First-principles data

Task: estimate the DD-PBE0 on HSE06 geometries result for the antimony-sulfur pair (SbSi–SSi) in silicon-I (charge state 0, total spin 1/2, approximate point group C3v) (remark: the cell is far too small for this state).
Answer: net spin on all the S atoms 0.03 electrons, net spin on all the Sb atoms 0.01 electrons and net spin on all the Si atoms 0.96 electrons